Simulation summary

Ni₃Si (Pm-3m), shear strain of +3.6% between the [110] and [001] directions
functional: r²SCAN
DOS within ~0.2 eV of E_F: 0.548 states/eV per atom
average Fermi velocity: 1.579 10⁵ m/s
total energy per atom referenced to zero strain: 6.332 meV/atom
shear stress τ: 5.397 GPa